Simulation summary

Within r²SCAN, orthorhombic Pr₂CuO₄ in Cmce is found to have a Cu–O nearest-neighbor distance of 1.90 Å and a Pr–O nearest-neighbor distance of 2.34 Å.
orthorhombic Mg₅ZrPd₆ in Immm was studied in r²SCAN, where its Zr–Pd nearest-neighbor distance equals 2.74 Å and its Mg–Pd nearest-neighbor distance equals 2.75 Å.
hexagonal CaIn₂As₂ in P6₃/mmc was studied in r2SCAN+rVV10, where its In–As nearest-neighbor distance equals 2.69 Å and its Ca–As nearest-neighbor distance equals 3.01 Å.
Within r2SCAN+U, triclinic Cu₂NbV₃(PO₄)₆ in P1 is found to have a P–O nearest-neighbor distance of 1.49 Å, a V–O nearest-neighbor distance of 1.87 Å, a Cu–O nearest-neighbor distance of 1.94 Å and a Nb–O nearest-neighbor distance of 1.94 Å.
Within r2SCAN+rVV10, rhombohedral K₃Er₃ZrSe₈ in R3̄m is found to have a Zr–Se nearest-neighbor distance of 2.73 Å, an Er–Se nearest-neighbor distance of 2.82 Å and a K–Se nearest-neighbor distance of 3.25 Å.
Within r2SCAN+rVV10, Y4Se5S in C2/m is found to have an Y–Se nearest-neighbor distance of 2.72 Å and an Y–S nearest-neighbor distance of 2.89 Å.
Nd2TeO6 in P212121 was studied in r²SCAN, where its Te–O nearest-neighbor distance equals 1.90 Å and its Nd–O nearest-neighbor distance equals 2.34 Å.
Within r²SCAN, tetragonal MnAg₂Au₅ in I4/mmm is found to have a minimum Au–Au interatomic distance of 2.87 Å, a Mn–Au nearest-neighbor distance of 2.87 Å and a minimum Ag–Ag interatomic distance of 2.89 Å.
monoclinic Ba₂PbUS₆ in C2/m was studied in r2SCAN+rVV10, where its U–S nearest-neighbor distance equals 2.54 Å, its Pb–S nearest-neighbor distance equals 2.83 Å and its Ba–S nearest-neighbor distance equals 3.12 Å.
Pt2TiGa in I4/mmm was studied in r²SCAN, where its Pt–Ga nearest-neighbor distance equals 2.75 Å and its Pt–Ti nearest-neighbor distance equals 2.75 Å.
Within r2SCAN+rVV10, cubic Ca₁₂Bi₄N₃Se in Im3̄m is found to have a Ca–N nearest-neighbor distance of 2.28 Å, a Ca–Se nearest-neighbor distance of 2.73 Å and a Ca–Bi nearest-neighbor distance of 3.54 Å.
orthorhombic SrCaIr₂ in Amm2 was studied in r²SCAN, where its minimum Ir–Ir interatomic distance equals 2.39 Å, its Ca–Ir nearest-neighbor distance equals 2.94 Å and its Sr–Ir nearest-neighbor distance equals 3.02 Å.